KGd2CuMo4O16 (C2/c) | r²SCAN | conduction-band density-of-states effective mass: 3.3 mₑ | conduction-band effective DOS at 300 K: 1.5e+20 cm^-3 | energy of the next same-spin conduction band above the lowest conduction band: 0.00 eV | hole DOS mass mdh: 19 mₑ | NV (300 K): 2.1e+21 cm^-3 | splitting between the top valence band and the next same-spin band: 0.00 eV
PdSiS (Pca21) | r²SCAN | conduction-band density-of-states effective mass: 0.52 mₑ | conduction-band effective DOS at 300 K: 9.3e+18 cm^-3 | gap to the next-higher conduction band: 0.61 eV | effective hole mass: 0.43 mₑ | hole DOS mass mdh: 1.2 mₑ | NV (300 K): 3.2e+19 cm^-3
KVO(SO4)2 (P212121) | r²SCAN | conduction-band density-of-states effective mass: 11 mₑ | conduction-band effective DOS at 300 K: 9e+20 cm^-3 | gap to the next-higher conduction band: 0.00 eV | effective hole mass: 12 mₑ | hole DOS mass mdh: 7.8 mₑ | NV (300 K): 5.5e+20 cm^-3
tri-α-PbO2-type zinc tantalate | r²SCAN | conduction-band density-of-states effective mass: 5.3 mₑ | conduction-band effective DOS at 300 K: 3.1e+20 cm^-3 | gap to the next-higher conduction band: 0.00 eV | effective hole mass: 2.5 mₑ | hole DOS mass mdh: 3.8 mₑ | NV (300 K): 1.9e+20 cm^-3
C14H18ClN3O4 (P-1) | r2SCAN+rVV10 | conduction-band density-of-states effective mass: 9.6 mₑ | conduction-band effective DOS at 300 K: 7.5e+20 cm^-3 | gap to the next-higher conduction band: 0.13 eV | effective hole mass: 27 mₑ | hole DOS mass mdh: 11 mₑ | NV (300 K): 9.2e+20 cm^-3
Fr2NaSbF6 (Fm-3m) | r²SCAN | conduction-band density-of-states effective mass: 10 mₑ | conduction-band effective DOS at 300 K: 8.4e+20 cm^-3 | gap to the next-higher conduction band: 0.00 eV | effective hole mass: 6.0 mₑ | hole DOS mass mdh: 16 mₑ | NV (300 K): 1.7e+21 cm^-3
RbFeS2 (C2/c) | r2SCAN+rVV10 | conduction-band density-of-states effective mass: 5.3 mₑ | conduction-band effective DOS at 300 K: 3.1e+20 cm^-3 | energy of the next same-spin conduction band above the lowest conduction band: 0.05 eV | effective hole mass: 1.3 mₑ | hole DOS mass mdh: 2.1 mₑ | NV (300 K): 7.6e+19 cm^-3
MnSe (P63mc) | r²SCAN | conduction-band density-of-states effective mass: 2.9 mₑ | conduction-band effective DOS at 300 K: 1.3e+20 cm^-3 | energy of the next same-spin conduction band above the lowest conduction band: 0.00 eV | effective hole mass: 1.4 mₑ | hole DOS mass mdh: 3.6 mₑ | NV (300 K): 1.7e+20 cm^-3
Ba2CdSbP (P21/m) | r2SCAN+rVV10 | conduction-band density-of-states effective mass: 1.7 mₑ | conduction-band effective DOS at 300 K: 5.8e+19 cm^-3 | gap to the next-higher conduction band: 0.00 eV | effective hole mass: 0.25 mₑ | hole DOS mass mdh: 0.43 mₑ | NV (300 K): 7.1e+18 cm^-3
MnSc2TiO6 (P21/c) | r2SCAN+U | conduction-band density-of-states effective mass: 3.5 mₑ | conduction-band effective DOS at 300 K: 1.7e+20 cm^-3 | energy of the next same-spin conduction band above the lowest conduction band: 0.05 eV | effective hole mass: 24 mₑ | hole DOS mass mdh: 17 mₑ | NV (300 K): 1.8e+21 cm^-3
corundum-type Mg4Nb2O9 | r²SCAN | conduction-band density-of-states effective mass: 1.6 mₑ | conduction-band effective DOS at 300 K: 5.2e+19 cm^-3 | gap to the next-higher conduction band: 0.15 eV | effective hole mass: 3.4 mₑ | hole DOS mass mdh: 7.3 mₑ | NV (300 K): 4.9e+20 cm^-3
C14H14Cl2N2OZn (P-1) | r2SCAN+rVV10 | conduction-band density-of-states effective mass: 7.4 mₑ | conduction-band effective DOS at 300 K: 5.1e+20 cm^-3 | gap to the next-higher conduction band: 0.04 eV | effective hole mass: 2.7 mₑ | hole DOS mass mdh: 3.7 mₑ | NV (300 K): 1.8e+20 cm^-3